Task: estimate the result of a mean-field microkinetic model on RPBE//rev-vdW-DF2 (worse than guessing on published processes) for thermal ALD of ScSi on Sc/Si-terminated ScSi(010) (axes c < a < b) from Sc(Me-amd)3, then SiH2Cl2 (doses: 10 Pa for 2 s then 100 Pa for 10 s, with 5 s purges, Me-amd: N,N'-dimethylacetamidinate) (remark: this model missed its lab check; the model has no silicide that is richer in Si; the model has no sink for the precursor's carbon, so any that stays limits growth; no growth of ScSi; that may be false, as this functional puts deposition too far uphill).
Answer: net areal density of Sc atoms added per cycle at 100 °C 0.00 atoms/nm², net areal density of Sc atoms added per cycle at 200 °C 0.00 atoms/nm², net areal density of Sc atoms added per cycle at 300 °C 0.00 atoms/nm² and net areal density of Sc atoms added per cycle at 400 °C 0.00 atoms/nm²